Computed values

DFT-r2SCAN predicts that F<sub>O</sub>–F<sub>O</sub> in monoclinic InGaZnO<sub>4</sub> [P2/m] (ordered alloy structure) has a binding energy of the complex for (F<sub>O</sub>-F<sub>O</sub>)<sup>••</sup> formed from F<sub>O</sub><sup>•</sup> + F<sub>O</sub><sup>•</sup> (positive = bound) of -0.30 eV.
DFT-HSE06 gives H<sub>i</sub>–H<sub>i</sub> in 2H-MoS<sub>2</sub> a binding energy of the complex for (H<sub>i</sub>-H<sub>i</sub>)<sup>×</sup> formed from H<sub>i</sub><sup>×</sup> + H<sub>i</sub><sup>×</sup> (positive = bound) of 2.18 eV.
DFT-r2SCAN predicts that Ge on Al's site next to N on O's site in α-Al2O3 [R-3c] (remark: Ge_Al–N_O(+4) may not be converged) has a binding energy of the complex for (Ge<sub>Al</sub>-N<sub>O</sub>)<sup>••••</sup> formed from Ge<sub>Al</sub><sup>•</sup> + N<sub>O</sub><sup>•••</sup> (positive = bound) of -1.12 eV.
DFT-HSE06 gives In on Ga's site next to interstitial Li in zinc-blende GaAs [F-43m] a binding energy of the complex for Fermi level at the valence band maximum (positive = bound) of 0.02 eV, a binding energy of the complex for Fermi level in the middle of the gap (positive = bound) of 0.02 eV, a binding energy of the complex for Fermi level at the conduction band minimum (positive = bound) of 0.02 eV and a binding energy of the complex for neutral defects (positive = bound) of 0.02 eV.
DFT-HSE06 gives Li<sub>Ga</sub>–Zn<sub>Ga</sub> in monoclinic Ga<sub>2</sub>O<sub>3</sub> a binding energy of the complex for (Li<sub>Ga</sub>-Zn<sub>Ga</sub>)<sup>×</sup> formed from Li<sub>Ga</sub><sup>•</sup> + Zn<sub>Ga</sub>′ (positive = bound) of 0.94 eV, a binding energy of the complex for (Li<sub>Ga</sub>-Zn<sub>Ga</sub>)′ formed from Li<sub>Ga</sub><sup>×</sup> + Zn<sub>Ga</sub>′ (positive = bound) of 0.37 eV, a binding energy of the complex for (Li<sub>Ga</sub>-Zn<sub>Ga</sub>)′′ formed from Li<sub>Ga</sub>′ + Zn<sub>Ga</sub>′ (positive = bound) of -0.13 eV and a binding energy of the complex for (Li<sub>Ga</sub>-Zn<sub>Ga</sub>)′′′ formed from Li<sub>Ga</sub>′′ + Zn<sub>Ga</sub>′ (positive = bound) of -0.81 eV.
DFT-HSE06 gives Ge<sub>Si</sub>–Si<sub>C</sub> in 4H-SiC (remark: Ge_Si–Si_C(+1) can rearrange into a lower defect) a binding energy of the complex for (Ge<sub>Si</sub>-Si<sub>C</sub>)<sup>•</sup> formed from Ge<sub>Si</sub><sup>×</sup> + Si<sub>C</sub><sup>•</sup> (positive = bound) of 0.10 eV.
DFT-r2SCAN predicts that Mg<sub>Hf</sub>–Ti<sub>Hf</sub> in ferroelectric orthorhombic HfO<sub>2</sub> (remark: the host may rearrange around Mg_Hf–Ti_Hf(+1); a lower state of Mg_Hf–Ti_Hf(+1) may be missing; the host may rearrange around Mg_Hf(+1)) has a binding energy of the complex for (Mg<sub>Hf</sub>-Ti<sub>Hf</sub>)<sup>•</sup> formed from Mg<sub>Hf</sub><sup>•</sup> + Ti<sub>Hf</sub><sup>×</sup> (positive = bound) of 0.86 eV.
DFT-r2SCAN gives Bi<sub>Si</sub>–Te<sub>Si</sub> in Si a binding energy of the complex for (Bi<sub>Si</sub>-Te<sub>Si</sub>)<sup>•••</sup> formed from Bi<sub>Si</sub><sup>•</sup> + Te<sub>Si</sub><sup>••</sup> (positive = bound) of -0.79 eV and a binding energy of the complex for (Bi<sub>Si</sub>-Te<sub>Si</sub>)<sup>•</sup> formed from Bi<sub>Si</sub><sup>•</sup> + Te<sub>Si</sub><sup>×</sup> (positive = bound) of 0.48 eV.
DFT-HSE06 predicts that C<sub>N</sub>–Zn<sub>Ga</sub> in GaN (remark: the host may rearrange around C_N(+3)) has a binding energy of the complex for Fermi level at the valence band maximum (positive = bound) of 3.77 eV.
DFT-r2SCAN predicts that Ag<sub>Zn</sub>–Cl<sub>O</sub> in ZnO has a binding energy of the complex for (Ag<sub>Zn</sub>-Cl<sub>O</sub>)<sup>•</sup> formed from Ag<sub>Zn</sub><sup>×</sup> + Cl<sub>O</sub><sup>•</sup> (positive = bound) of 0.42 eV and a binding energy of the complex for (Ag<sub>Zn</sub>-Cl<sub>O</sub>)<sup>×</sup> formed from Ag<sub>Zn</sub>′ + Cl<sub>O</sub><sup>•</sup> (positive = bound) of 0.79 eV.
DFT-r2SCAN predicts that Al on Zr's site next to La on Hf's site in HfZrO4 [Pc] (an ordered alloy) (remark: the host may rearrange around Al_Zr–La_Hf(0)) has a binding energy of the complex for (Al<sub>Zr</sub>-La<sub>Hf</sub>)<sup>×</sup> formed from Al<sub>Zr</sub><sup>×</sup> + La<sub>Hf</sub><sup>×</sup> (positive = bound) of 1.04 eV.
DFT-HSE06 predicts that O<sub>P</sub>–O<sub>P</sub> in InP has a binding energy of the complex for Fermi level at the valence band maximum (positive = bound) of -0.01 eV, a binding energy of the complex for Fermi level in the middle of the gap (positive = bound) of -0.01 eV, a binding energy of the complex for Fermi level at the conduction band minimum (positive = bound) of 0.90 eV and a binding energy of the complex for neutral defects (positive = bound) of 0.90 eV.